DFT results

We ran HISS on phosphorus on the silicon site adjacent to magnesium on the silicon site in α-quartz silicon dioxide (P3221) (total magnetic moment 1 μB for q = 0 and 0 μB for q = -1) (remark: such values missed their lab check) and found that its FWHM at 0 K of the luminescence from electron capture by a centre of charge 0 is 0.72 eV.